1. e + BH3(PH3) → PH3 + BH3+ + 2e (dissociative ionization, gas phase): r2SCAN-D4//ωB97X-D3(BJ) (remark: not checked against measurements) thermodynamic threshold energy at 0 K 12.83 eV
2. Ag_2 cluster on low-cristobalite SiO2(101) with 4.9 single silanol groups per square nanometre, unreacted with the surface: r2SCAN+rVV10 (remark: this method missed its lab check; the flat form isn't level) energy of the heaped or upright form less the flat-lying form -0.01 eV
3. monoclinic Ga2O3, complex formed by O-site C and O-site C (C_O–C_O), charge -2, at a 3-fold site of O, Ci but nearly C2h symmetry, local vibrational mode: the highest of 3, shared by the defect's C and C: HSE06 at r2SCAN's lattice (remark: its lab check passed, but had no case like this) vibrational frequency in the harmonic approximation 940 cm⁻¹
4. single Rh adatom on the Al/Rh-terminated surface of the CsCl-type RhAl(211) slab, ideal truncation of the bulk crystal: PBEsol + transition-state theory with r2SCAN vibrations (remark: the same calculation in r2SCAN missed its lab check on pure metals' adatoms; this ideal face wouldn't be stable in equilibrium) log10[Dd (cm²/s)] along [01-1] at T = 300 °C -18.8, common logarithm of the surface mass-transport product δD (cm³/s) for diffusion along [01-1] in stoichiometric material at 100 °C -52.0, common logarithm of the surface mass-transport product δD (cm³/s) for diffusion along [01-1] in stoichiometric material at 300 °C -36.8, common logarithm of the surface mass-transport product δD (cm³/s) for diffusion along [01-1] in stoichiometric material at 400 °C -32.6
5. sphalerite-type Al0.67Sc0.33N with 12.5% Mg occupancy of the cation sites and a compensating vacancy fraction of 4.17% on the N sites, zero stress, one Al26Sc16Mg6N46 special quasirandom structure (SQS): HSE06 on r2SCAN+rVV10 geometries (remark: not checked against measurements) relative energy with respect to the wurtzite phase 130.9 meV per formula unit
6. 4H-SiC, Ti interstitial defect (Ti_i), 4H polytype, charge +3, spin 1/2, about Cs symmetry, nucleus: Si with 4 C at 1.77 to 2.04 Å and 1 Ti at 2.31 Å, 2.31 Å from the atom with the most spin, mean of 2 alike: HSE06 (remark: the isotropic part lacks core polarization) ²⁹Si A-tensor principal component of least magnitude 7.51 MHz, intermediate-magnitude principal value of the ²⁹Si hyperfine tensor 10.9 MHz, largest-magnitude principal value of the ²⁹Si hyperfine tensor 11.5 MHz
7. gaseous AlCl2(NMe2), name: dichloro(dimethylamido)aluminium: ωB97M-V//ωB97X-D3(BJ) energy change of the cation on relaxation from the neutral geometry -0.40 eV
8. monoclinic (P21/c) ZrO2 with Lu on 18.8% of the cation sites and compensating vacancies on 4.69% of the O sites, stress-free, one quasi-random Zr26Lu6O61 cell: LDA (remark: not checked against measurements; the monoclinic phase is strongly distorted) shortest lattice parameter of the pseudocubic cell 5.141 Å, second-longest pseudocubic lattice parameter 5.143 Å, pseudocubic long-axis length 5.269 Å
9. gas-phase dissociative ionization e⁻ + Hf(iPr)(OMe)3 → Hf(OMe)3⁺ + iPr + 2 e⁻: r2SCAN-D4//ωB97X-D3(BJ) (remark: not checked against measurements) thermodynamic threshold energy at 0 K 8.68 eV
10. low-density a-InGaZnO4 (ρ = 5.24 g/cm³), O atom (bonded to 2 In and 1 Ga at 1.84 to 2.11 Å), non-defective cell, melt-quench realization 5: r2SCAN with semicore states (remark: such values missed their lab check; a learned potential made the glass) ¹⁷O quadrupolar coupling constant C_Q 4.87 MHz
11. interstitial H at the asymmetric 52.2° grain boundary (3 -4 0)/(2 -11 10) (Σ75) in fcc Cu, site ranked 137 of 151 from the most stable by a learned potential, 1.04 solute atoms per nm²: PBEsol (remark: not checked against measurements) impurity segregation energy from the most stable site in the copper bulk (negative if the impurity is bound) 0.24 eV
12. w-AlN, Al-site Sr (Sr_Al), charge state -1, free-carrier scattering neglected, defect concentration 1 × 10²⁰ cm⁻³, directionally averaged: r2SCAN + T-matrix and Boltzmann transport (remark: this method missed its lab check on dopants that give free carriers; the defect's scattering is probably a little low) κL at 200 K 153 W m-1 K-1, κL at 400 K 94.1 W m-1 K-1, κL at 600 K 69.7 W m-1 K-1
13. 2H-MoSe2 (P63/mmc), Re on Mo's site: r2SCAN+rVV10 with HSE06 band edges (remark: spin-orbit coupling matters here, and is left out; less sure for a partly filled d or f shell; a charge may not be stable) trap level Et − Ev (0/-) 1.36 eV, trap depth Ec − Et (0/-) 0.03 eV
14. amorphous indium gallium oxide with an atomic In:Ga ratio of 2:1, In atom (neighbours O at 2.03, 2.12, 2.14, 2.14, 2.48 and 2.52 Å; nearest metal Ga at 3.16 Å; 2.4 Å from the defect) at interstitial H (charge +1; as a hydroxyl; nearest metals Ga at 2.4 Å, In at 2.4 Å, Ga at 2.6 Å, Ga at 2.6 Å and In at 2.8 Å): HSE06 on r2SCAN geometries (remark: such values missed their lab check, which had only other elements; a learned potential made the glass; includes a lasting rearrangement of the glass) C_Q (e²qQ/h) of ¹¹⁵In -354 MHz, ηQ 0.30
15. an isolated pair of neutral Ge and W atoms, lowest electronic state found: scalar-relativistic r2SCAN energy of the highest occupied orbital at an internuclear distance of 1.4 Å -4.28 eV, energy of the highest occupied orbital at an internuclear distance of 1.5 Å -4.73 eV, energy of the highest occupied orbital at an internuclear distance of 1.6 Å -4.78 eV, energy of the highest occupied orbital at an internuclear distance of 1.8 Å -4.55 eV, energy of the highest occupied orbital at an internuclear distance of 2 Å -4.59 eV, energy of the highest occupied orbital at an internuclear distance of 2.2 Å -4.78 eV
16. second transition state in the aqueous cleavage of the Si-N bond of Si(NH2)2(OH)-NHSiH3 (a cluster model of silicon nitride) by water (helped by F⁻), 3 further explicit waters, etchant at 1 mol/L, associative path; at this point: 2 H transfers: B3LYP-D4/C-PCM Si–N distance to the leaving group 1.746 Å, magnitude of the unstable-mode frequency 865 cm⁻¹